Calculated properties

amorphous As2Se3, reaction As-As + H2 → As-H + H-As of one molecule with one As-As bond, at one 2.54 Å bond picked for a low product, with the attacked As bonded to 2 Se and 1 As, and the leaving As to 2 Se and 1 As at angles of 84° and 114° to the bond by PBE0-D3(BJ) on r2SCAN+rVV10 geometries (remark: the same calculation in r2SCAN+rVV10 missed its lab check on reaction energies; a learned potential made the glass) -> reaction energy (from the free gas and the empty glass, negative if favourable) 0.12 eV
bixbyite diindium trioxide in Ia-3, #206, molybdenum substituting for indium complexed with gallium substituting for indium, charge +1, spin 1, on the In site with 6 O at a mean 2.18 Å and the In site with 6 O at a mean 2.19 Å, about C1 symmetry, nucleus: In with 6 O at 2.13 to 2.26 Å, 3.38 Å from the atom with the most spin by HSE06 (remark: the isotropic part lacks core polarization) -> principal ¹¹⁵In hyperfine value (smallest in size) 107 MHz, principal ¹¹⁵In hyperfine value (middle in size) 107 MHz, principal ¹¹⁵In hyperfine value (largest in size) 113 MHz
the reaction Al(CH3)3* → Al(CH3)2* + CH3* on Rh(100) by RPBE//rev-vdW-DF2 (remark: it probably has a faster way to split) -> activation barrier from the adsorbed reactant 0.00 eV, energy of the transition state relative to the gas-phase reactant -0.78 eV
wurtzite aluminium nitride, titanium substituting for aluminum complexed with oxygen substituting for nitrogen, charge -1, C1 symmetry by PBEsol at r2SCAN's lattice -> mean distance from O to 2 Al neighbours (for the defect's O) 1.836 Å